Calculated properties

Calculations on Al₅N₂P₂Sb (R3m, #160) (ε_[11-20] = +1.5%, uniaxial) with r2SCAN yield a volume of 17.4 Å3/atom.